DFT results

Within r2SCAN, Ni2Ga2Ge (space group P-3m1) is found to have a density of 7.95 g/cm³, an energy above competing phases of 48 meV/atom, a cohesive energy of 4.08 eV/atom and a states at Fermi level of 0.25 per eV per atom.
cerium mononitride (CeN) (space group #225) was studied in r2SCAN+rVV10, where its largest atomic moment equals 0.56 μB, its magnetisation equals 0.24 T, its size of the spin polarisation at Fermi level equals 64 % and its lead of parallel spins over the best other order equals 5 meV per magnetic atom.
GaAs containing 10^19.15 Be atoms/cm³, grown at 1000 °C and anion richness 0.3 (0 = anion-poor, 1 = anion-rich) was studied in VASP (PBEsol with hybrid band edges), where its log10 of the holes per cm³ equals 19.15, its log10 of the compensating charge per cm³ equals 15.42, its log10 of the solubility per cm³ equals 20.08 and its supersaturation equals -0.471 eV.
Within HSE06, chalcopyrite copper aluminium diselenide (space group #122) is found to have a calculated band gap of 2.28 eV. Experimentally, it has a band gap of 2.71 eV (chalcopyrite).
Within r2SCAN (on a learned potential's structures, which DFT didn't relax again where its forces were small, with any size correction from that potential's own relaxations), zinc cyanamide (ZnCN<sub>2</sub>) (space group #122) is found to have a migration barrier for Zn by vacancies in all three directions of 0.66 eV.
Within r2SCAN+rVV10, BCCe<sub>2</sub>N (space group #63) is found to have a volume of 14.4 Å³/atom.
Within HSE06, the Si(111) surface with 2/3 ML of H and 1/3 ML of Br at a strain of −1% is found to have an electron affinity of 4.41 eV.
Within r2SCAN, the L12 GaPt<sub>3</sub> (111) surface is found to have a surface energy of 1.61 J/m2.
BaLa<sub>3</sub>SnSb (barium lanthanum tin antimonide) (space group #129) was studied in PBE, where its formation energy equals -0.72 eV/atom.
Within r2SCAN, ScVSi (scandium vanadium silicide) (space group #129) (remark: the magnetic order is undecided) is found to have a magnetic moment of 0.20 μB/atom.
Within r2SCAN, BaNbAsO5 (space group Pnma) is found to have a volume of 15.7 Å³/atom.
Within r2SCAN+rVV10, the N<sub>4</sub>Si<sub>2</sub>Zr (0001) surface (space group #164) is found to have an ionization potential of 6.66 eV.
Within r2SCAN, the (221) surface of γ-Ga (space group Cmcm) is found to have a work function of 4.25 eV. Experiment gives Ga (Cmce) a work function of 4.1 eV.
Pt3Ga2Al4 (space group P-3m1) was studied in r2SCAN, where its density equals 8.92 g/cm³, its energy above competing phases equals 11 meV/atom, its cohesive energy equals 4.98 eV/atom and its states at Fermi level equals 0.36 per eV per atom.
Within band alignment in G0W0 (on r2SCAN's bands), the (001) surface of Pb(AsF6)F3 (space group P-1) is found to have an ionisation energy by G0W0 of 13.29 eV and an electron affinity by G0W0 at the most stable face of 8.57 eV.
the Zr-Ir-In compound Zr<sub>2</sub>Ir<sub>2</sub>In (space group #127) was studied in r2SCAN, where its formation energy equals -0.81 eV/atom.
Y4C2PI (space group R-3m) was studied in r2SCAN+rVV10, with faces that a learned potential relaxed and DFT didn't, where its formation energy of a 5 nm particle, from slabs that a learned potential relaxed and DFT didn't equals -0.910 eV per atom.
the I<sub>2</sub>Li<sub>12</sub>Te<sub>5</sub> (0001) surface (space group #166) was studied in r2SCAN+rVV10, where its surface energy equals 0.08 J/m2.
Within HSE06, ordered Mg<sub>0.5</sub>Zn<sub>0.5</sub>Te (space group #122) is found to have a calculated least direct gap of 2.77 eV.
LiCu<sub>4</sub>Cl<sub>5</sub> (lithium copper chloride) (space group #82) was studied in r2SCAN+rVV10, where its formation energy equals -0.88 eV/atom.
Within r2SCAN, NaYF4 (space group P4/mmm) is found to have a volume of 13.0 Å³/atom.
The (001) surface of BaCa3Au4 (space group P4/mmm) was studied in PBE, where its work function equals 2.22 eV.
Within r2SCAN+rVV10, Tl<sub>2</sub>CdCl<sub>4</sub> (thallium cadmium chloride) (space group #227) is found to have a formation energy of -1.23 eV/atom.
the F<sub>8</sub>PbSi (100) surface (space group #12) was studied in r2SCAN+rVV10, where its semilocal ionisation energy equals 10.66 eV and its semilocal electron affinity equals 7.24 eV.
Within r2SCAN, SmIrSi<sub>3</sub> (samarium iridium silicide) (space group #107) is found to have a volume of 17.4 Å³/atom.
magnesium-doped CuAlO<sub>2</sub> containing 50 mol% CuGaO<sub>2</sub>, with a dopant concentration of 10^19.9 cm⁻³, after growth in 10^−2 bar of hydrogen at 700 °C, copper share 1 and anion share 0.6 followed by annealing at 600 °C was studied in HSE06 with PBEsol spin-orbit and vibrational shifts (remark: hydrogen from H2 or its compound with the anion, whichever gives it the lower chemical potential), where its acceptor level equals 0.497 eV.
BaLu<sub>2</sub>O<sub>4</sub> (barium lutetium oxide) (space group #62) was studied in r2SCAN, where its density equals 8.82 g/cm³, its energy above competing phases equals -1 meV/atom and its cohesive energy equals 6.73 eV/atom.
Si-wadeite (potassium tetrasilicate) was studied in r2SCAN, where its electronic permittivity by r2SCAN equals 2.61.
the Po<sub>2</sub>Pt (0001) surface (space group #164) was studied in r2SCAN+rVV10, where its surface energy equals 0.33 J/m2.
Within r2SCAN+rVV10, MgZn3Te4 (space group Pnma) is found to have a density of 5.09 g/cm³, an energy above competing phases of 43 meV/atom and a cohesive energy of 2.73 eV/atom.
Within PBE, ordered Rb<sub>0.5</sub>Li<sub>1.5</sub>Pt<sub>3</sub> (space group #189) is found to have a calculated band gap of 0.00 eV.
A neutral O vacancy in M'-LuTaO4 (space group P2/c) was studied in r2SCAN, where its change of the net moment by a vacancy equals 0.00 μB.